Calculations on Al2C3N6 (space group R-3c) with PBEsol yield a calculated band gap Eg of 2.84 eV. Calculations on Ca2Li3 (space group P-3m1) with PBEsol (remark: without LO-TO splitting) yield an ω_max(Γ) of 381 cm^-1. Calculations on Cu2HgPbTe4 (space group I-42m) with PET-OMAD-S (machine-learned potential) yield a bulk elastic modulus of 47 GPa. Calculations on Pd2AgCu3 (space group P4/mmm) with PET-OMAD-S (machine-learned potential) (remark: without LO-TO splitting) yield an ω_max(Γ) of 217 cm^-1. Calculations on YBiO2I2 (space group P4mm) with r2SCAN+D3(BJ) yield an a of 3.955 Å, a c-axis length of 9.258 Å, a mass density of 6.694 g/cc and a mean nearest-neighbor separation of 2.636 Å. Calculations on BaSr7Si16 (space group Pm) with r2SCANh yield a calculated minimum direct band gap of 1.323 eV. Calculations on MgMn2O3 (space group Immm) (using the MgCu2O3 cell parameters) with vdW-DF-cx yield a total magnetic moment per atom of 1.52 μB/atom. Calculations on Sr2Ca2IBr7 (space group Cm) with r2SCAN yield a hole effective mass mh* harmonically averaged over directions of 1.227 m_e. Calculations on Co3IrGe4 (space group Pm) with HSE06 yield a cell volume per atom of 13.2 A^3/atom. With PET-MAD-S 1.6 (machine-learned potential), we obtain for Sc4S4TeSe (space group C2/m) an enthalpy of formation of -2.03 eV per atom. With r2SCAN, we obtain for Ag3Bi (space group Pmmn) a lowest optical-branch frequency at the BZ center (negative for an imaginary mode) of 40.04 cm^-1. Calculations on Ag2WTe4 (space group I-42m) with HSE06 (remark: doubtful: it includes the strain energy of another functional's geometry) yield an enthalpy of formation of -0.02 eV per atom. Calculations on CoPt5Ni2 (space group I4/mmm) with HSEsol yield a density of states within about 0.4 eV of the Fermi energy of 0.329 states/eV per atom, a DOS spin polarization near EF of 10.75 %, a maximum atom-resolved spin moment of 2.452 μ_B and a mixing enthalpy with respect to Pm-3m Co3Ni and Pm-3m Pt3Ni of -228.9 meV/atom. Calculations on A15 Mo3Al (space group Pm-3n) with r2SCAN yield an electrical resistivity at 300 K of 21.5 micro-ohm cm. Experimentally, Mo3Al (Pm-3n) has a resistivity of 45.9 μΩ cm (293 K). Calculations on SnSi11 (space group P3m1) with LDA (remark: doubtful: it includes the strain energy of another functional's geometry) yield an enthalpy of formation of 0.07 eV per atom. Calculations on PdAg3 (space group P63/mmc) with LAK (remark: doubtful: it includes the strain energy of another functional's geometry) yield an enthalpy of formation of -0.02 eV per atom.